Sc-Mg-Pt compound ScMgPt2 (#225), (110) surface plane, slab: large by DFT (r2SCAN) -> r2SCAN Ead(CO) -1.43 eV
zirconium cadmium gallium nitride Zr16Cd5Ga5N8 (#160), (0001) surface plane, slab: large by DFT (r2SCAN) -> r2SCAN Ead(CO) -0.34 eV
tungsten iridium aluminum silicide WIr3Al3Si2 (#65), slab: large by DFT (r2SCAN) -> r2SCAN Ead(CO) -2.32 eV
Hf4P3N2 (#194), slab: large by DFT (r2SCAN) (remark: −0.55 eV on another face) -> r2SCAN Ead(CO) -1.02 eV